Computed values

| Formula | Symmetry | Method | Bandwidth of hyperbolic dispersion [eV] | Average interband ε₂ between 800 and 2500 nm |
|---|---|---|---|---|
| SmPd₂Ga₂ | I4/mmm | r²SCAN | 0.00 | 36 |
| Sr₂Ag₃Ga | Fmmm | r²SCAN | 0.00 | 28 |
| La₈PTe₄S₃ | R-3m | r²SCAN+rVV10 | 0.23 | 29 |
| Y₂MgZn₃Ga₄ | P-4m2 | r²SCAN | 0.00 | 32 |
| ZnIn₃ | P4/mmm | r²SCAN | 0.00 | 67 |
| Co5Ir | Cmmm | r²SCAN | 0.00 | 40 |
| BaPt₂Au | R-3m | r²SCAN | 1.41 | 5.8 |
| YNi₂Ga₃ | P6/mmm | r²SCAN | 0.00 | 40 |
| SrPt₄B | P6/mmm | r²SCAN | 0.00 | 35 |
| La3CoIn | C2/m | r²SCAN | 0.00 | 36 |
| Co₂CuGe | I4/mmm | r²SCAN | 0.00 | 37 |
| Sr₃Pd₂Au | Cmmm | r²SCAN | 0.00 | 17 |